hybrid DFT (HSE06) gives Ca₂ZnTe₃ (P-3m1) a mean electron effective mass of 0.34 m_e. HSEsol predicts that NaLiCuPS₄ (I-4) has a mean electron effective mass of 1.04 m_e. DFT (r2SCAN) predicts that Na₂In₂SiGe₃O₁₂ (P1) has a mean electron effective mass of 0.36 m_e. DFT (r2SCAN) gives Rb₂NaP (P6₃/mmc) a mean electron effective mass of 0.17 m_e. DFT-PBEsol predicts that La3ScS6 (P3m1) (remark: doubtful) has a mean electron effective mass of 0.83 m_e. r2SCAN+D3(BJ) gives Cs2TaOCl5 (I4mm) a mean electron effective mass of 1.64 m_e. hybrid DFT (HSE06) gives BaSrSi (F-43m) a mean electron effective mass of 1.02 m_e. DFT (r2SCAN) gives LaLuNb₂O₈ (Cm) (remark: doubtful) a mean electron effective mass of 1.45 m_e. PBEsol+U predicts that Cs5AuO2Te (P4/mmm) (remark: doubtful) has a mean electron effective mass of 0.56 m_e. DFT-PBEsol predicts that KBaBi (F-43m) has a mean electron effective mass of 0.18 m_e. optB88-vdW predicts that CsMgAs (P4/nmm) has a mean electron effective mass of 0.40 m_e. hybrid DFT (HSE06) predicts that Ba₂C₂Te (C2/m) has a mean electron effective mass of 0.47 m_e. DFT (r2SCAN) gives Ag2GeTe3 (Cmc21) (remark: doubtful: the gap is so narrow that the bands may be inverted) a mean electron effective mass of 0.06 m_e. OFR2 predicts that GaAl₄P₂As₃ (R3m) has a mean electron effective mass of 0.35 m_e. HSE12 gives Ba₄Te₃O (Pm-3m) a mean electron effective mass of 0.38 m_e. HISS gives SrCaOTe (P6₃mc) a mean electron effective mass of 0.38 m_e.